Calculated properties

reaction Cu(Me-amd)* → Cu* + Me-amd* on Al-terminated θ-CuAl2(001) precovered with 2.2 Me-amd per nm², 1.83 nm² cell, Me-amd: N,N'-dimethylacetamidinate by rev-vdW-DF2 (remark: the layer has a lower arrangement that the search missed; the saddle has no imaginary mode on a rigid slab; the surface itself rearranges) -> Cu-N distance in the transition state (breaking bond) 2.50 Å, zero-point correction to the forward barrier 0.00 eV